Computed values

compound, space group, system, method, "H···A distance (A = nearest acceptor faced by N–H, here N) [Å]", donor–acceptor distance d(N···N) for the closest acceptor faced by N–H [Å], θ(N-H...N) to the closest acceptor in front of the N-H bond [degrees]
wurtzite gallium mononitride, P63mc, "complex formed by H in an interstitial position and a Ga vacancy defect, charge -2, Cs symmetry, atom: the defect's H, with 1 N as neighbours", r2SCAN meta-GGA, 2.54, 3.3, 130